Calculated properties

compound & system & method & remark & result \\
\hline
gas-phase dissociative electron attachment e⁻ + SeMe(OSiMe3) → Se(OSiMe3) + CH3⁻ & - & CCSD(T)//ωB97X-D3(BJ) & not checked against measurements & minimum energy thermochemically required for the reaction at 0 K 2.52 eV \\
amorphous TiSi2O6 & one CH4 molecule, at one cell's lowest site, centred 3.24 Å from the nearest atom of the undisturbed glass, closest contact H to O 2.45 Å & PBE0-D3(BJ) on r²SCAN+rVV10 geometries & not checked against measurements; a learned potential made the glass & binding energy of the dissolved species in the host (free gas as zero, negative if bound) -0.36 eV \\
aqueous cleavage of the Zn-O bond of Zn(OH)(H2O)2-OZn(OH)(H2O)2 (a cluster model of an oxide of In, Ga, Zn or Sn, such as IGZO or ITO) by water (helped by NH3) & explicit solvation by 3 extra waters, 1 molar etchant, hydrolytic mechanism & ωB97M-V/SMD//B3LYP-D4 & this method missed its lab check; the metal has fewer neighbors than in many solids, so may react far more easily than its film; the metal may hold too few waters; ωB97M-V's barriers on metals are below measured ones; forms with a further bridge, which can be much lower, were left out & Gibbs energy of activation at 25 °C taken as the largest increase from the reactants or any preceding minimum on or off the reaction path 57.3 kJ mol⁻¹; log10 of the per-bond transition state theory rate in s⁻¹ at 25 °C in 1 M etchant 2.8 \\
Re substituted at the Ta position in non-crystalline TaC & unweighted average over sites & r2SCAN & not checked against measurements; a learned potential made the glass; sites were chosen for an easy hop of the host's atom & vacancy binding energy, Eb, with a neighbouring Ta vacancy (positive if attractive) -0.26 eV \\
surface reaction CH₃CHCH* → CH₃CCH* + H* over η2-CuAl(001) (Al/Cu termination, b < c < a setting) & - & harmonic transition-state theory on RPBE//rev-vdW-DF2 & - & log10 k_fwd (s⁻¹) at 200 °C 1.8; log10 k_fwd (s⁻¹) at 300 °C 3.6; log10 k_fwd (s⁻¹) at 400 °C 4.9; 300 °C reverse rate constant per site at unit coverages, log10(k/s⁻¹) 4.4 \\
GaN (P63mc) with Ti on 2.78% of the Ga sites (1.2×10²¹ cm⁻³) & periodic array of neutral dopants, at the undoped r2SCAN lattice, site symmetry m, no spin-orbit coupling & TASK on r²SCAN geometries & not checked against measurements; another form is close in energy, and other methods may prefer it; dopant states pin the Fermi level, so the carrier count is an estimate & height of the Fermi level above the conduction band bottom for rigid-band doping of the pure crystal to the same free-electron density 0.286 eV; density of states at the Fermi energy for a rigid-band model of the pristine host with equal electron density 4.2e+20 per eV per cm³ \\
H interstitial near the interface between HfO₂ and In-terminated InP(001) & 1.3 Å into the InP from interface 2, the lower cation-terminated (001) face of InP against HfO2, bonded to 1 O at charge +1, bonded to 1 Hf + 1 In at charge -1 & HSE06 & one site in one model; one charge is only metastable; its depth differs with its charge; this method missed its lab check; includes rebonding & trap energy ET − Ev in InP band-edge reference, vertical transition 0 → +1 0.79 eV; E(q = +1, geometry of q = 0) − E(q = +1, relaxed geometry) 2.46 eV; mass-weighted displacement ΔQ between charge states +1 and 0 8.9 amu^½ Å \\
Cl at an interstitial site in amorphous In-Ga-Zn oxide (In:Ga:Zn = 4:1:1 at. ratio) & electron chemical potential at the CBM, ½Cl₂ as the reservoir & DD-PBE0 & a learned potential made the glass; not checked against measurements & standard deviation of the formation energy over sites, charge state -1 0.31 eV \\
(0001) surface of β-Si₃N₄ bearing 6.0 NH₂ and 6.0 NH per square nanometer & band of the bend of NH bonded to two Si (the higher in wavenumber of 2 such; one mode per cell) at the reacting site before the step N-MoF5* + NH3 → N-MoF4(NH2)* + HF (earlier: MoF6 binds at N-H and loses F as HF; one surface proton had also moved), supercell cross-section 1.5 nm² & PBEsol & such values missed their lab check in r2SCAN+rVV10 & vibrational frequency in the harmonic approximation 1202 cm⁻¹ \\
LaLuO₃ crystallized in a perovskite lattice & coherent (110) layer, biaxial misfit strain um = +2%, single Pnma domain, pseudo-cubic axes ordered a ≤ b, strain-clamped response at 0 K & LDA & not checked against measurements & out-of-plane dielectric constant between fields of ±1 MV/cm 28.4; electric-field-induced polarisation normal to the film plane at 1 MV/cm 2.42 μC cm⁻²; energy-storage density W at 1 MV/cm normal to the film 1.22 J/cm³ \\
beta-Ga₂O₃ & Sn_Ga-Li_Ga complex, charge 0, spin 1/2, on the Ga site with 6 O at a mean 2.00 Å and the Ga site with 6 O at a mean 2.00 Å, about C1 symmetry, nucleus: Ga with 6 O at 1.93 to 2.05 Å, 2.05 Å from the atom with the most spin & HSE06 & the isotropic part lacks core polarization & isotropic hyperfine parameter a(⁶⁹Ga) -44.7 MHz; Ga-69 dipolar hyperfine constant A_dip (A∥ = A_iso + 2A_dip) -0.46 MHz \\
2H-MoTe₂ (space group P63/mmc) with Sb replacing 2.08% of the Te atoms (5.4×10²⁰ cm⁻³) & bulk layered material, ordered neutral dopants, lattice constants fixed at pristine r2SCAN+rVV10 values, SOC neglected & r²SCAN on r²SCAN+rVV10 geometries & the same calculation in HSE06 missed its lab check & optical hole mass with EF shifted rigidly in the undoped host bands to give the same hole count 1.25 m0; bare plasma frequency ωp of the pristine host under rigid-band p-type doping to the same carrier density 0.774 eV \\